First-principles data

Q: What does r2SCAN meta-GGA give for an In atom (bonded to 5 O; 2.64 Å from the defect) at interstitial H (charge -1; as a hydroxyl; nearest metals Zn at 2.4 Å, In at 2.5 Å, In at 2.5 Å, In at 2.6 Å and Ga at 2.9 Å) in InGaZnO4 in a low-density amorphous state at 5.53 g/cm³ (remark: not checked against measurements; a learned potential made the glass; it may ionize in a larger cell; metals trap two of the electrons, and in HSE06 such forms are almost never as stable as charge +1; without the cell's charged background, about 0.2 eV higher per unit of positive charge; with the core hole its sign may differ)?
A: The In 1s binding energy shift in the initial-state approximation, relative to the In mean in the pristine film is 0.23 eV and the initial-state In 1s core-level binding energy shift relative to the same atom in the defect-free structure is 0.16 eV.